RPBE ΔSCF on r2SCAN+rVV10 geometries gives a B atom (in BCl2; bonded to 2 Cl, and to 2 Ir of the surface) of the adsorbed product of the step BCl3 → BCl2* + Cl* on adsorbate-free Ir(111) (adsorption density 0.98 nm⁻²) (remark: not checked against measurements; the product may have lower forms) a shift in B 1s core ionisation energy (binding energy plus adsorbate-free surface work function) relative to boron attached to 3 Cl in BCl<sub>3</sub> gas of -4.40 eV. r2SCAN ΔSCF gives S on N's site in BN (F-43m) (charge +1, atom: B with 3 N at 1.53 Å and 1 S at 1.78 Å, 1.8 Å from the defect) (remark: such values missed their lab check, which had only other elements) a B 1s binding energy shift with respect to the pristine bulk of 0.57 eV, a B 1s BE shift due to initial-state effects, relative to the perfect lattice of 0.74 eV and a screening contribution to the B 1s binding-energy shift with respect to the pristine crystal of -0.17 eV. r2SCAN ΔSCF predicts that substitutional Si on the As site in cubic BAs (charge -1, atom: B with 1 Si at 2.03 Å and 3 As at 2.07 Å, 2.0 Å from the defect) (remark: such values missed their lab check, which had only other elements) has a B 1s binding energy shift with respect to the pristine bulk of -1.11 eV, a B 1s BE shift due to initial-state effects, relative to the perfect lattice of -1.18 eV and a screening contribution to the B 1s binding-energy shift with respect to the pristine crystal of 0.07 eV. r2SCAN ΔSCF gives the B-Li pair (B<sub>Si</sub>–Li<sub>i</sub>) in diamond cubic Si (#227) (charge 0, atom: B with 4 Si at 2.09 to 2.13 Å and 1 Li at 2.20 Å, part of the defect) (remark: such values missed their lab check, which had only other elements; one k-point can split like atoms by about 0.3 eV) a B 1s core-level binding energy shift relative to substitutional B on the Si site in charge state -1 of 0.65 eV, an initial-state term of ΔE<sub>B</sub>(B 1s) (reference: B on the Si site, defect charge -1) of 0.67 eV and a B 1s XPS shift due to final-state effects (referenced to boron substituting for silicon in the -1 charge state) of -0.02 eV. r2SCAN ΔSCF on r2SCAN+rVV10 geometries predicts that a B atom (bonded to 3 Cl, and to Ni of the surface) of intact adsorbed BCl3 on bare NiAl(110) (coverage 1.08 per nm²) (remark: not checked against measurements) has a shift in B 1s core ionisation energy (binding energy plus adsorbate-free surface work function) relative to boron attached to 3 Cl in BCl<sub>3</sub> gas of -3.95 eV, an initial-state B 1s CLS vs B bonded to 3 Cl in BCl<sub>3</sub>(g), after adding Φ of the adsorbate-free surface of -0.80 eV and a core-hole relaxation component of the boron 1s binding energy shift relative to B bonded to 3 Cl in an isolated BCl<sub>3</sub> molecule, vacuum-aligned by adding the work function of the adsorbate-free slab of -3.15 eV. HSE06 ΔSCF on r2SCAN geometries predicts that B on Al's site next to a vacancy of N in wurtzite AlN (P63mc) (charge +1, atom: B with 3 N at 1.53 Å, part of the defect) (remark: such values missed their lab check, which had only other elements) has a B 1s core-level binding energy shift relative to substitutional B on the Al site in charge state 0 of 0.60 eV. RPBE ΔSCF on r2SCAN+rVV10 geometries predicts that a B atom (bonded to 3 C, and to 2 Ru of the surface) of intact adsorbed BMe3 on bare (110) face of RuAl (adsorption density 1.00 nm⁻²) (remark: not checked against measurements) has a core-level B 1s binding-energy shift (relative to B bonded to 3 C in gaseous BMe3, after adding the adsorbate-free surface's work function) of -2.71 eV. r2SCAN ΔSCF predicts that the B-vacancy pair (B<sub>C</sub>–V<sub>C</sub>) in 4H-SiC (4H polytype, charge +1, on the C site with 4 Si at 1.89 Å, atom: B with 4 Si at 1.87 to 1.95 Å, part of the defect) (remark: such values missed their lab check, which had only other elements) has a B 1s core-level binding energy shift relative to substitutional B on the Si site in charge state -1 of -2.83 eV, an initial-state term of ΔE<sub>B</sub>(B 1s) (reference: B on the Si site, defect charge -1) of -2.49 eV and a B 1s XPS shift due to final-state effects (referenced to boron substituting for silicon in the -1 charge state) of -0.34 eV. HSE06 ΔSCF on HSE06+D3(BJ) geometries predicts that a B atom (bonded to 3 N at 1.44 Å; 5.1 Å into the h-BN from the interface) in a stack of h-BN on monolayer MoS2 (remark: atoms' shifts narrowly missed their lab check; one small model of the interface) has a core-level B 1s binding-energy shift (relative to the mean line inside the h-BN) of 0.00 eV. PBEsol ΔSCF on r2SCAN geometries gives the B-P pair (B<sub>Ge</sub>–P<sub>Ge</sub>) in zinc-blende SiGe (an ordered alloy, charge 0, atom: B with 4 Si at 2.08 to 2.11 Å, part of the defect) (remark: such values missed their lab check, which had only other elements; one k-point can split like atoms by about 0.3 eV) a B 1s core-level binding energy shift relative to substitutional B on the Ge site in charge state -1 of 0.32 eV. r2SCAN ΔSCF predicts that the B-vacancy pair (B<sub>Si</sub>–V<sub>N</sub>) in β-Si<sub>3</sub>N<sub>4</sub> (charge +2, on the N site with 3 Si at 1.73 Å, atom: B with 3 N at 1.47 to 1.50 Å, part of the defect) (remark: such values missed their lab check, which had only other elements) has a B 1s core-level binding energy shift relative to substitutional B on the Si site in charge state -1 of 1.33 eV, an initial-state term of ΔE<sub>B</sub>(B 1s) (reference: B on the Si site, defect charge -1) of 1.27 eV and a B 1s XPS shift due to final-state effects (referenced to boron substituting for silicon in the -1 charge state) of 0.06 eV. PBEsol ΔSCF on r2SCAN+rVV10 geometries predicts that a B atom (bonded to 3 H, and to O of the surface) of intact adsorbed BH3 on amorphous Al<sub>2</sub>O<sub>3</sub> surface with OH at an areal density of 7.2 nm⁻² (adsorption density 0.90 nm⁻²) (remark: not checked against measurements; one small patch, and a learned potential made the glass; the surface is metastable, as it has a lower form; a bond of the surface opens) has a B 1s XPS peak shift in binding energy, referenced to B with 3 bonded H neighbours in BH<sub>3</sub> vapour of -4.17 eV. r2SCAN ΔSCF on r2SCAN+rVV10 geometries predicts that a B atom (bonded to 3 C, and to O of the surface) of intact adsorbed BMe3 on (2×2)-O_hcp/Ru(0001) at θ_O = 0.25 (adsorption density 0.99 nm⁻²) (remark: not checked against measurements) has a core-level B 1s binding-energy shift (relative to B bonded to 3 C in gaseous BMe3, after adding the adsorbate-free surface's work function) of -2.57 eV, an initial-state part of the B 1s shift (relative to B bonded to 3 C in gaseous BMe3, after adding the adsorbate-free surface's work function) of 0.19 eV and a final-state (screening) part of the B 1s shift (relative to B bonded to 3 C in gaseous BMe3, after adding the adsorbate-free surface's work function) of -2.76 eV. r2SCAN ΔSCF on r2SCAN+rVV10 geometries gives a B atom (in BCl; bonded to Cl, and to 3 Co of the surface) of reacted BCl3 (split into BCl (on Co) and 2 × Cl (on Co)) on bare Co(0001) (coverage 1.19 per nm²) (remark: not checked against measurements; other products may be lower) a shift in B 1s core ionisation energy (binding energy plus adsorbate-free surface work function) relative to boron attached to 3 Cl in BCl<sub>3</sub> gas of -5.90 eV, an initial-state B 1s CLS vs B bonded to 3 Cl in BCl<sub>3</sub>(g), after adding Φ of the adsorbate-free surface of -1.99 eV and a core-hole relaxation component of the boron 1s binding energy shift relative to B bonded to 3 Cl in an isolated BCl<sub>3</sub> molecule, vacuum-aligned by adding the work function of the adsorbate-free slab of -3.91 eV. r2SCAN ΔSCF on r2SCAN+rVV10 geometries gives a B atom (bonded to 2 Cl, and to 2 Cu of the surface) of intact adsorbed BCl2 on adsorbate-free Cu(111) (adsorption density 1.14 nm⁻²) (remark: not checked against measurements) a shift in B 1s core ionisation energy (binding energy plus adsorbate-free surface work function) relative to boron attached to 3 Cl in BCl<sub>3</sub> gas of -4.96 eV, an initial-state B 1s CLS vs B bonded to 3 Cl in BCl<sub>3</sub>(g), after adding Φ of the adsorbate-free surface of -0.94 eV and a core-hole relaxation component of the boron 1s binding energy shift relative to B bonded to 3 Cl in an isolated BCl<sub>3</sub> molecule, vacuum-aligned by adding the work function of the adsorbate-free slab of -4.02 eV. PBEsol ΔSCF on r2SCAN+rVV10 geometries gives a B atom (in B2H5; bonded to 4 H and B) of reacted B2H6 (split into B2H5 (on Co and Si) and H (on Co)) on Si-terminated bare CoSi<sub>2</sub>(111) surface (outermost trilayer Si-Co-Si) (adsorption density 0.91 nm⁻²) (remark: not checked against measurements; other products may be lower) a B 1s CLS (reference: B bonded to 4 H and B in B<sub>2</sub>H<sub>6</sub> gas, adsorbate-free surface WF added) of -2.24 eV. RPBE ΔSCF on r2SCAN+rVV10 geometries gives a B atom (bonded to 4 H and B, and to 2 Ni of the surface) of intact adsorbed B2H6 on bare NiSi(010), in the setting Pnma, whose b is the shortest axis (coverage 0.89 per nm²) (remark: not checked against measurements; the thin slab distorts; the surface is metastable, as it has a lower form; at best metastable, as a reacted form is lower; a bond of the surface opens) a B 1s CLS (reference: B bonded to 4 H and B in B<sub>2</sub>H<sub>6</sub> gas, adsorbate-free surface WF added) of -1.86 eV. r2SCAN ΔSCF on r2SCAN+rVV10 geometries gives a B atom (bonded to 4 H and B; one of 2 alike) of intact adsorbed B2H6 on hydroxylated m-HfO<sub>2</sub>(-111) slab with 2.3 singly coordinated and 2.3 bridge-bonded OH groups per nm² of surface (adsorption density 0.76 nm⁻²) (remark: not checked against measurements; at best metastable, as a reacted form is lower) a B 1s core-level shift (CLS) from the line of B with bonds to 4 H and to B in gas-phase B<sub>2</sub>H<sub>6</sub> of -1.23 eV, a ΔBE_initial-state(B 1s) vs. B bonded to 4 H and B in B<sub>2</sub>H<sub>6</sub>(g) of 0.14 eV and a B 1s BE shift due to final-state effects (ref. B bound to 4 H and B in B<sub>2</sub>H<sub>6</sub> vapour) of -1.37 eV. PBEsol ΔSCF on r2SCAN+rVV10 geometries gives a B atom (in BCl2; bonded to 2 Cl, and to O of the surface) of reacted BCl3 (split into BCl2 (on Mo and O) and Cl (on Mo)) on p(2×1)-O/Mo(110) (0.5 ML, threefold hollow) (adsorption density 0.89 nm⁻²) (remark: not checked against measurements; other products may be lower) a shift in B 1s core ionisation energy (binding energy plus adsorbate-free surface work function) relative to boron attached to 3 Cl in BCl<sub>3</sub> gas of -2.85 eV. HSE06 ΔSCF on r2SCAN geometries gives the B-H pair (B<sub>Si</sub>–H<sub>i</sub>) in quartz (SiO<sub>2</sub>) (#154) (charge 0, atom: B with 3 O at 1.37 to 1.38 Å, part of the defect) (remark: such values missed their lab check, which had only other elements) a B 1s core-level binding energy shift relative to substitutional B on the Si site in charge state -1 of 1.61 eV. PBEsol ΔSCF on r2SCAN geometries predicts that B on Si's site next to F on O's site in Si2N2O (Cmc21) (charge 0, atom: B with 3 N at 1.48 to 1.49 Å, part of the defect) (remark: such values missed their lab check, which had only other elements) has a B 1s core-level binding energy shift relative to substitutional B on the Si site in charge state -1 of 0.23 eV. PBEsol ΔSCF on r2SCAN+rVV10 geometries predicts that a B atom (in B2H6; bonded to 3 H, and to Ge of the surface) of reacted B2H6 (rearranged) on p(2×2) asymmetric-dimer reconstruction of clean Ge(100) (adsorption density 0.78 nm⁻²) (remark: not checked against measurements; other products may be lower) has a B 1s core-level shift (CLS) from the line of B with bonds to 4 H and to B in gas-phase B<sub>2</sub>H<sub>6</sub> of -3.65 eV. r2SCAN ΔSCF on r2SCAN+rVV10 geometries predicts that a B atom (in B2H6; bonded to 3 H, and to O of the surface) of reacted B2H6 (rearranged) on bare (-111) surface of monoclinic ZrO<sub>2</sub> (adsorption density 0.75 nm⁻²) (remark: not checked against measurements; other products may be lower) has a B 1s core-level shift (CLS) from the line of B with bonds to 4 H and to B in gas-phase B<sub>2</sub>H<sub>6</sub> of -1.36 eV, a ΔBE_initial-state(B 1s) vs. B bonded to 4 H and B in B<sub>2</sub>H<sub>6</sub>(g) of 0.49 eV and a B 1s BE shift due to final-state effects (ref. B bound to 4 H and B in B<sub>2</sub>H<sub>6</sub> vapour) of -1.85 eV. PBEsol ΔSCF on r2SCAN+rVV10 geometries gives a B atom (bonded to 3 Cl, and to Rh of the surface) of intact adsorbed BCl3 on adsorbate-free Rh(111) (adsorption density 1.01 nm⁻²) (remark: not checked against measurements; at best metastable, as a reacted form is lower) a shift in B 1s core ionisation energy (binding energy plus adsorbate-free surface work function) relative to boron attached to 3 Cl in BCl<sub>3</sub> gas of -3.55 eV. RPBE ΔSCF on r2SCAN+rVV10 geometries predicts that a B atom (in B2H6; bonded to 4 H, and to Ta of the surface) of reacted B2H6 (rearranged) on clean cubic TaN(100) in a distorted geometry (adsorption density 0.65 nm⁻²) (remark: not checked against measurements; the thin slab distorts; the surface is metastable, as it has a lower form; the slab is probably too thin, so it may be 0.4 eV off; other products may be lower) has a B 1s CLS (reference: B bonded to 4 H and B in B<sub>2</sub>H<sub>6</sub> gas, adsorbate-free surface WF added) of -4.02 eV. RPBE ΔSCF on r2SCAN+rVV10 geometries predicts that a B atom (in B2H6; bonded to 4 H, and to Ti of the surface) of reacted B2H6 (rearranged) on clean (001) face of TiSi<sub>2</sub> in the C54 structure (adsorption density 0.64 nm⁻²) (remark: not checked against measurements; the thin slab distorts; the surface is metastable, as it has a lower form; other products may be lower) has a B 1s CLS (reference: B bonded to 4 H and B in B<sub>2</sub>H<sub>6</sub> gas, adsorbate-free surface WF added) of -4.07 eV. PBEsol ΔSCF on r2SCAN geometries predicts that interstitial B in C (Fd-3m) (charge +1, atom: B with 3 C at 1.32 to 1.46 Å, part of the defect) (remark: such values missed their lab check, which had only other elements; less sure, as charge may have moved towards the hole) has a B 1s core-level binding energy shift relative to substitutional B on the C site in charge state -1 of 3.61 eV. PBEsol ΔSCF on r2SCAN+rVV10 geometries predicts that a B atom (in BCl; bonded to Cl, and to 4 W of the surface) of reacted BCl3 (split into BCl (on W) and 2 × Cl (on W)) on adsorbate-free W(110) (adsorption density 0.88 nm⁻²) (remark: not checked against measurements; other products may be lower) has a shift in B 1s core ionisation energy (binding energy plus adsorbate-free surface work function) relative to boron attached to 3 Cl in BCl<sub>3</sub> gas of -6.35 eV.